First-principles data

SrP4 in P21/c, neutral P vacancy (3-fold site), 30-atom cell, P-rich by r2SCAN+D3(BJ)-ATM (remark: doubtful: it includes the strain energy of another functional's geometry) => defect formation energy 1.6 eV
SrPtCuZn in R3m, neutral Zn-on-Pt antisite, 32-atom cell by HSE => density of states within about 0.4 eV of the Fermi level 0.328 states/eV per atom
HgZn2Co3Zr3 in #38 by LDA => density of states within about 0.4 eV of the Fermi level 0.823 states/eV per atom, largest spin moment on one atom 0.002 μB
CoPtNi2 in I-4m2 by EAM (force field) => elastic constant C44 97.01 GPa, Poisson's ratio (Hill average) 0.358, longitudinal speed of sound in a polycrystal 4.630 km/s, transverse speed of sound in a polycrystal 2.175 km/s, elastic Debye temperature 321.9 K
SnZnAg2S3Te in #1, P_Te, site fraction 1/4 by r2SCAN+rVV10 => net spin moment of the cell 0.995 μB, largest spin moment on one atom 0.252 μB
CuAu2Ta (110) in #99, 4.1 Å thin film by GGA-PBEsol => work function 4.6 eV
AlIn5P4As2 in #115, Ga_In (next to 4 As), site fraction 1/20 by r²SCAN => substitution energy -0.1 eV
MoW2NbS8 in #6 by rVV10 => energy of formation -1.0 eV/atom
Pd4ScBa2Sb3 in #115 by GGA-PBEsol => density of states within about 0.4 eV of the Fermi level 0.560 states/eV per atom
SiO2 in Ibam, Ir substituting for Si (site 1 of 2), 8.33% Ir by GW (G0W0 from r2SCAN) => calculated widest gap near the Fermi level 3.685 eV, calculated gap between filled and empty levels 3.685 eV; vs experimental value: undoped SiO2 (phase not stated): band gap = 8.95 eV
ZnCu3Ca2Ge4 in #115, V_Cu^{×} (4-fold site), 30-atom host supercell by GGA-PBEsol => density of states within about 0.4 eV of the Fermi level 0.347 states/eV per atom
In4GaAs3Sb2 in R3m, P substituting for As (site 3 of 3), 1 in 12 by r²SCAN => lattice constant a 4.383 Å, lattice constant c 53.88 Å, mean distance from the doped site to its 4 nearest neighbours 2.564 Å, change in volume per atom -0.471 %
CaPdAlSi2 in I-4m2 by N12 => density of states within about 0.2 eV of the Fermi level 0.212 states/eV per atom
AlAuCa in #129, Sn_Al, site fraction 1/8 by v2-sregTM => density of states within about 0.4 eV of the Fermi level 0.437 states/eV per atom
Y3PSe2, (10-10) film, ~14 Å slab cut parallel to the {211} planes of the cubic parent structure by GGA-PBEsol => lattice constant a 3.995 Å, lattice constant b 9.861 Å, mean distance to the nearest neighbour 2.746 Å, height between the outermost atoms 12.73 Å
SnPt3Se8 in P-3m1 by r2SCAN+D3(BJ) (remark: doubtful: the average over energy may be far from the value at the Fermi level itself, and can even change the other way) => density of states within about 0.4 eV of the Fermi level 0.136 states/eV per atom